Simulation summary

1. GeBi2Sb2Te7 [P3m1], +1.5% biaxial strain in the (0001) plane: DFT (LDA) elastic strain energy 3.040 meV per atom, mean in-plane normal stress in the tension-positive convention 1.110 GPa
2. Au3Cu4 [Imm2], +1% biaxial strain in the (001) plane: EAM (force field) (remark: doubtful: it relaxed to a cell whose proportions differ from the given one's by over 8%) elastic strain energy 1.644 meV per atom, mean in-plane normal stress in the tension-positive convention 1.960 GPa
3. CuInAl4S8 [R3m], ε_biax = -1.5% in the (11-20) plane, all other strains zero: SevenNet-0 (machine-learned potential) elastic strain energy 5.268 meV per atom, mean in-plane normal stress in the tension-positive convention -3.095 GPa
4. LuNiFeO4 [R3m], ε_biax = -3% in the (0001) plane, all other strains zero: PET-OMat-S (machine-learned potential) elastic strain energy 27.30 meV per atom, mean in-plane normal stress in the tension-positive convention -12.74 GPa
5. Nb2TiVO8 [C2/m], +3% shear deformation between [010] and [001]: PET-OMat-S (machine-learned potential) elastic strain energy 2.295 meV per atom, shear stress component 2.225 GPa
6. YRu3Si2 [P6/mmm], biaxial ε∥ = -3%, (0001) plane: PET-OMAD-S (machine-learned potential) elastic strain energy 19.77 meV per atom, mean in-plane normal stress in the tension-positive convention -7.320 GPa
7. MnO [I-4m2], -1.5% biaxial strain in the (001) plane: SevenNet-0 (machine-learned potential) (remark: doubtful: it relaxed to a cell whose proportions differ from the given one's by over 8%) elastic strain energy 1.535 meV per atom, mean in-plane normal stress in the tension-positive convention -1.148 GPa
8. Fe2CoNiB4 [Pm], +1.2% shear strain between [100] and [010]: PET-OMat-S (machine-learned potential) elastic strain energy 0.691 meV per atom, shear stress component 2.285 GPa
9. SrCa2F6 [P-3m1], ε_biax = -3.6% in the (0001) plane, all other strains zero: PET-MAD-S 1.6 (machine-learned potential) elastic strain energy 23.11 meV per atom, mean in-plane normal stress in the tension-positive convention -7.739 GPa
10. ordered InP0.5Sb0.5 [P3m1], uniaxial strain ε = +0.5% along [0001]: DFT (LDA) elastic strain energy 0.221 meV per atom, uniaxial stress (+ tensile, − compressive) 0.485 GPa
11. HfN [F-43m], biaxial ε∥ = -1.2%, (001) plane: PET-MAD-S 1.6 (machine-learned potential) elastic strain energy 3.095 meV per atom, mean in-plane normal stress in the tension-positive convention -2.890 GPa
12. ordered W0.5Mo0.5Se2, 2D sheet, uniaxial ΔL/L0 = +2.25% along the in-plane direction orthogonal to a shortest lattice vector: GFN1-xTB (tight binding) elastic strain energy 4.241 meV per atom, uniaxial membrane stress (negative in compression) 1.847 N/m
13. Ge4SSe3 [Pm], -2% biaxial strain in the (001) plane: rev-vdW-DF2 elastic strain energy 6.298 meV per atom, mean in-plane normal stress in the tension-positive convention -2.222 GPa
14. InAlO3 [R3m], biaxial ε∥ = -1%, (11-20) plane: DFT-PBEsol elastic strain energy 2.276 meV per atom, mean in-plane normal stress in the tension-positive convention -3.069 GPa
15. Cd2SSe [P-4m2], +3% biaxial strain in the (110) plane: DFT (LDA) elastic strain energy 6.641 meV per atom, mean in-plane normal stress in the tension-positive convention 1.343 GPa
16. Sr4AgCuO8 [C2/m], -4.5% biaxial strain in the (001) plane: DFT-PBE elastic strain energy 40.87 meV per atom, mean in-plane normal stress in the tension-positive convention -11.19 GPa
17. CaCu2O2 [I41/amd], +2% biaxial strain in the (001) plane: PET-OMat-S+D3(BJ) (machine-learned potential) elastic strain energy 3.125 meV per atom, mean in-plane normal stress in the tension-positive convention 1.883 GPa
18. TaWCo6 [P-6m2], -2% uniaxial strain along [0001]: EAM (force field) elastic strain energy 4.286 meV per atom, uniaxial stress (+ tensile, − compressive) -5.622 GPa
19. α-Si3N4, uniaxial strain ε = +1.6% along [0001]: PET-OMAD-S+D3(BJ) (machine-learned potential) elastic strain energy 2.985 meV per atom, uniaxial stress (+ tensile, − compressive) 5.796 GPa
20. Bi5SbSeTe8, sheet, +1.5% uniaxial strain along a shortest lattice vector, other dimensions held: MACE-MPA-0 (machine-learned potential) elastic strain energy 1.148 meV per atom, uniaxial membrane stress (negative in compression) 0.733 N/m
21. ordered Ga0.5Al0.5P [Pmn2_1], ε_biax = +3% in the (001) plane, all other strains zero: DFT-PBE elastic strain energy 20.12 meV per atom, mean in-plane normal stress in the tension-positive convention 4.845 GPa
22. Ag2CuSn [Pmn21], -1.6% biaxial strain in the (100) plane: MACE-MPA-0 (machine-learned potential) elastic strain energy 2.224 meV per atom, mean in-plane normal stress in the tension-positive convention -1.282 GPa
23. GaAl3O6 [R3], +4.5% uniaxial strain along [0001], other dimensions held: PET-OMAD-S (machine-learned potential) elastic strain energy 21.74 meV per atom, uniaxial stress (+ tensile, − compressive) 17.21 GPa
24. hexagonal Li3P [P6_3/mmc], biaxial ε∥ = +3%, (0001) plane: DFT-PBEsol elastic strain energy 9.240 meV per atom, mean in-plane normal stress in the tension-positive convention 3.189 GPa